Calculated properties

ferroelectric Pca2_1 Hf₀.₅Zr₀.₅O₂(001) film sandwiched between W(110) electrodes under short-circuit conditions, 8 cation planes thick, ordered alloy, bcc W strained to fit the film, abrupt single-domain model, polarization counted from cubic fluorite, with Ru in place of the metal of the electrode's first plane at its top interface, polarized away from the top interface, at the interface that the polarization points away from / r²SCAN+rVV10 (remark: not checked against measurements) / areal density of contacts from the film's O to the electrode's Ru: 13.9 per nm² / shortest length of contacts from the film's O to the electrode's Ru: 1.97 Å / mean length of contacts from the film's O to the electrode's Ru: 2.09 Å / areal density of contacts from the film's Hf to the electrode's Ru: 10.1 per nm² / shortest length of contacts from the film's Hf to the electrode's Ru: 2.91 Å / mean length of contacts from the film's Hf to the electrode's Ru: 3.34 Å
(100)-oriented t-HfO₂ (P42/nmc) between two ruthenium (0001) electrodes shorted together, 8 cation planes thick, clamped to the polar phase's lattice, pseudocubic indices, fourfold axis in the plane along the polar phase's long axis, hcp Ru strained to fit the film, abrupt single-domain model, at the narrower of its two interfaces / r²SCAN+rVV10 (remark: not checked against measurements; the electrode is strained by up to 6.4%; the film's middle turned polar; the film reconstructed here) / areal density of contacts from the film's O to the electrode's Ru: 10.2 per nm² / shortest length of contacts from the film's O to the electrode's Ru: 2.10 Å / mean length of contacts from the film's O to the electrode's Ru: 2.18 Å / areal density of contacts from the film's Hf to the electrode's Ru: 31.8 per nm² / shortest length of contacts from the film's Hf to the electrode's Ru: 2.71 Å / mean length of contacts from the film's Hf to the electrode's Ru: 3.25 Å
short-circuited metal-ferroelectric-metal capacitor with (001)-oriented Pca21 Hf₀.₅Zr₀.₅O₂ and RuAl(110) electrodes, 8 cation planes thick, ordered alloy, CsCl-type RuAl strained to fit the film, abrupt single-domain model, polarization counted from cubic fluorite, with 1/2 O added and 1/2 H added for each outermost cation at its top interface, polarized away from the top interface, at the interface that the polarization points away from / r²SCAN+rVV10 (remark: not checked against measurements) / areal density of contacts from the film's O to the electrode's Ru: 17.7 per nm² / shortest length of contacts from the film's O to the electrode's Ru: 2.06 Å / mean length of contacts from the film's O to the electrode's Ru: 2.20 Å / areal density of contacts from the film's Hf to the electrode's Ru: 6.3 per nm² / shortest length of contacts from the film's Hf to the electrode's Ru: 2.84 Å / mean length of contacts from the film's Hf to the electrode's Ru: 3.36 Å